Simulation summary

r²SCAN gives SrS (Pm-3m) (at 1.5 GPa) an electron effective mass of 0.37 m_0. r2SCAN+D3(BJ) gives BiN9 (R-3, rhombohedral) an electron effective mass of 1.21 m_0.